Crystal	Symmetry	Theory	Result	experiment
Mg4VO5	#164	r2SCAN+U	density 4.00 g/cm³; energy above competing phases 51 meV/atom	-
Cs5ScWO4(BO3)2	#4	r²SCAN	density 4.43 g/cm³; cohesive energy 5.49 eV/atom	-
Li4ON2	#44	r²SCAN	density 1.83 g/cm³; energy above competing phases 160 meV/atom; cohesive energy 3.59 eV/atom; states at Fermi level 0.07 per eV per atom	-
zinc-blende BeSe	#216	r2SCAN+rVV10	density 4.28 g/cm³; energy above competing phases -943 meV/atom; cohesive energy 4.24 eV/atom	density = 4.315 g/cm³ (sphalerite), cohesive energy = 725 kJ/mol, or 3.76 eV per atom (heats of formation)
BaZn2Sb2	#164	r²SCAN	density 5.84 g/cm³; energy above competing phases 42 meV/atom; cohesive energy 2.64 eV/atom; states at Fermi level 0.03 per eV per atom	-
Mg4HfN4	I-4	r²SCAN	density 3.75 g/cm³; energy above competing phases 283 meV/atom; cohesive energy 4.57 eV/atom	-
Pd2Al2GeSi	#62	r²SCAN	density 6.11 g/cm³; energy above competing phases 153 meV/atom; cohesive energy 4.45 eV/atom; states at Fermi level 0.30 per eV per atom	-
Li7Si2B18	#38	r²SCAN	density 1.97 g/cm³; energy above competing phases 93 meV/atom; cohesive energy 5.05 eV/atom; states at Fermi level 0.09 per eV per atom	-
Sr2PrY2As4Br	#194	r2SCAN+rVV10	density 5.17 g/cm³; energy above competing phases 32 meV/atom	-
MgTi2TaN4	#123	r²SCAN	density 7.55 g/cm³; energy above competing phases 64 meV/atom; cohesive energy 6.37 eV/atom; states at Fermi level 0.31 per eV per atom	-
Ag2Ru3Te7	Pmn21	r²SCAN	density 8.36 g/cm³; energy above competing phases 77 meV/atom; cohesive energy 3.62 eV/atom; states at Fermi level 0.08 per eV per atom	-
Ca3NdO4	#221	r²SCAN	density 4.73 g/cm³; energy above competing phases 76 meV/atom; states at Fermi level 0.18 per eV per atom	-